- Ta-Mo compound Ta5Mo2, (001) surface slab, film thickness ~14 Å, {310}-oriented with respect to the parent cubic axes, V in place of the outermost Ta: r2SCAN meta-GGA DOS near E_F (about ±0.2 eV) 0.859 states/eV per atom
- terbium scandium germanide TbScGe, (001) surface slab, approximately 8 Å thick, with Lu on the outermost Tb sites: r2SCAN meta-GGA DOS near E_F (about ±0.2 eV) 1.298 states/eV per atom
- copper rhodium selenide Cu2RhSe4 (P2/m, #10), (001) slab, 5.7-Å-thick slab: r2SCAN meta-GGA DOS near E_F (about ±0.2 eV) 0.586 states/eV per atom
- Li-Pb compound Li8Pb3 (C2/m, #12), (110) slab, 12.1-Å-thick slab: HISS DOS near E_F (about ±0.2 eV) 0.219 states/eV per atom
- Co-Pd-Ni compound CoPdNi4 (P3m1, #156), (11-20) slab, 3.8-Å-thick slab: r2SCAN meta-GGA DOS near E_F (about ±0.2 eV) 0.971 states/eV per atom, spin polarisation in the vicinity of the Fermi level -68.91 %, largest atomic spin magnetic moment 2.090 μB
- Mn-Fe-Ni compound MnFeNi2 (Pmmm, #47), (110) slab, 8.1-Å-thick slab: r2SCAN meta-GGA (remark: not the ground state) DOS near E_F (about ±0.2 eV) 0.636 states/eV per atom, spin polarisation in the vicinity of the Fermi level -55.22 %, largest atomic spin magnetic moment 3.840 μB
- Sr-Ag-Al compound Sr2AgAl (P2_1/m, #11), (010) slab, 9.3-Å-thick slab: DFT-LDA DOS near E_F (about ±0.2 eV) 0.763 states/eV per atom
- MoPt2Si2Ge, (010) surface slab, ~9 Å thick, indexed on the ordered crystal's axes, outermost Si replaced by Sn: MS-PBEl DOS near E_F (about ±0.2 eV) 0.844 states/eV per atom